Formula, Space group, System, Theory, Remark, Result, lab value
MgBeCl₄, Cmcm, -, r2SCAN+rVV10, -, magnetization M 0.00 μ_B/atom, -
Ti₆Re, R-3, -, r2SCAN, -, formation energy from the elements -0.09 eV atom⁻¹, -
ScNb4C5, I4/m, -, r2SCAN, -, formation energy from the elements -0.72 eV atom⁻¹, -
niobium indium carbide MAX phase, P6₃/mmc, -, r2SCAN+rVV10, -, density 8.28 g cm⁻³; energy relative to competing phases -60 meV/atom; E_coh 6.52 eV atom⁻¹; DOS at the Fermi level 0.42 per eV per atom, density 8.3 g/cm³
KIO₃ (potassium iodate), P1, -, G0W0 with spin-orbit coupling, -, calculated E_g 5.34 eV, "optical gap 4.02 eV (single crystal, 298 K, optical absorption edge)"
KAgO, I4/mmm, carriers: holes, "PBEsol, with HSE06's band energies", -, acoustic-phonon share of the inverse hole mobility 1/μ_h (nearest 5%) 5 %; density of states effective mass m*_d of holes from HSE06 bands 6.33 m0, -
V₂S₅ (divanadium pentasulfide), C2/m, -, r2SCAN, the magnetic order is undecided, maximum on-site magnetic moment 0.58 μ_B; saturation magnetization 0.00 T; abs((N_↑ − N_↓)/(N_↑ + N_↓)) at E_F 0.0 %; energy of the lowest non-ferromagnetic order relative to the ferromagnetic state -1 meV per magnetic atom, -
Ta₂O₄ICl, Amm2, -, r2SCAN, -, magnetization M 0.00 μ_B/atom, -